First-principles data

## CuAl2(101)/NiSi(111) stack
r²SCAN+rVV10 results
ideal work of separation: 3.11 J m⁻²
shortest distance across the interface: 2.27 Å
work function of CuAl2 minus that of NiSi: 0.222 eV

## Na2S(110)/CuGaSe2(110) stack
r²SCAN+rVV10 results
ideal work of separation: 0.622 J m⁻²
shortest distance across the interface: 2.33 Å
interfacial dipole energy: -1.52 eV